{"formula": "ferroelectric orthorhombic HfO2", "case": "V_{O}, charge +1, spin 1/2, on the O site with 3 Hf at a mean 2.10 Å, about C1 symmetry, nucleus: O with 4 Hf at 2.12 to 2.29 Å, 2.12 Å from the atom with the most spin", "xc": "PBEsol on HSE06 geometries", "remark": "the electron may be partly the host's own", "¹⁷O isotropic hyperfine coupling constant [MHz]": -12.1, "¹⁷O dipolar hyperfine coupling T (A∥ = a_iso + 2T) [MHz]": -1.94, "¹⁷O quadrupolar coupling constant CQ [MHz]": -1.11, "net spin within the atom's Voronoi cell [electrons]": 0.014}
{"formula": "α-quartz SiO2", "sg": "P3221", "case": "P on Si's site, charge 0, spin 1/2, about C2 symmetry, nucleus: O with 1 Si at 1.62 Å and 1 P at 1.67 Å, 1.67 Å from the atom with the most spin, mean of 2 alike", "xc": "hybrid DFT (HSE06)", "remark": "this charge is never the stable one", "¹⁷O isotropic hyperfine coupling constant [MHz]": -144, "¹⁷O dipolar hyperfine coupling T (A∥ = a_iso + 2T) [MHz]": -29.2, "¹⁷O quadrupolar coupling constant CQ [MHz]": -6.15, "EFG asymmetry parameter η": 0.48, "net spin within the atom's Voronoi cell [electrons]": 0.177, "site-projected net spin of s character (PAW sphere) [electrons]": 0.016}
{"formula": "alpha-Al2O3", "sg": "R-3c", "case": "C on Al's site, charge +2, spin 1/2, about C1 symmetry, nucleus: O with 4 Al at 1.88 to 2.04 Å, 2.44 Å from the atom with the most spin", "xc": "r²SCAN on HSE06 geometries", "remark": "in a test radical the isotropic part was over 25% off the all-electron value", "¹⁷O isotropic hyperfine coupling constant [MHz]": -30.2, "¹⁷O dipolar hyperfine coupling T (A∥ = a_iso + 2T) [MHz]": -30.2}